Simulation summary

We ran r2SCAN+rVV10 on the face-centered cubic Pt(111)/TiO<sub>2</sub>(101) [P4<sub>2</sub>/mnm] interface, coincidence cell 2 and found that its smallest cross-interface atomic separation is 2.07 Å and its dipole potential step across the interface is 0.495 eV.
We ran r2SCAN+rVV10 on the orthorhombic RuB<sub>2</sub>(001)/high-temperature BaGeO<sub>3</sub>(001) interface and found that its smallest cross-interface atomic separation is 2.20 Å and its dipole potential step across the interface is 2.17 eV.
We ran r2SCAN+rVV10 on the cubic NaBr(100)/cubic C(100) interface and found that its smallest cross-interface atomic separation is 2.59 Å.
We ran r2SCAN+rVV10 on P-3m1 PtSe2(0001) on P63mc BeO(11-20) and found that its smallest cross-interface atomic separation is 2.98 Å and its dipole potential step across the interface is -0.125 eV.
When Pnma NiGe(001) on P2/c ScTaO4(010) is calculated with r2SCAN+rVV10, the smallest cross-interface atomic separation is 1.97 Å and the dipole potential step across the interface is 0.954 eV.
We ran r2SCAN+rVV10 on the α-Al(100)/tetragonal TmOI(001) interface and found that its smallest cross-interface atomic separation is 3.82 Å and its dipole potential step across the interface is 0.235 eV.
When the NaCl-type HoS(100)/chalcopyrite CuAlTe<sub>2</sub>(001) interface is calculated with r2SCAN+rVV10, the smallest cross-interface atomic separation is 2.85 Å and the dipole potential step across the interface is -3.06 eV.
When P63/mmc Ti(0001) on I-42d CuGaS2(110), fit 2 is calculated with r2SCAN+rVV10, the smallest cross-interface atomic separation is 2.36 Å and the dipole potential step across the interface is 0.294 eV.
We ran r2SCAN+rVV10 on the face-centered cubic Ag(111)/GaSe(0001) [P6<sub>3</sub>/mmc] interface and found that its smallest cross-interface atomic separation is 2.94 Å and its dipole potential step across the interface is 0.563 eV.
When the face-centered cubic Pd(111)/rhombohedral Ba<sub>2</sub>PCl(0001) interface is calculated with r2SCAN+rVV10, the smallest cross-interface atomic separation is 2.37 Å and the dipole potential step across the interface is 1.37 eV.
When the face-centered cubic Au(100)/cubic FeSi(100) interface is calculated with r2SCAN+rVV10, the smallest cross-interface atomic separation is 2.37 Å and the dipole potential step across the interface is 0.449 eV.
We ran r2SCAN+rVV10 on the hexagonal Zn(0001)/cubic SrO(100) interface and found that its smallest cross-interface atomic separation is 2.03 Å and its dipole potential step across the interface is 2.10 eV.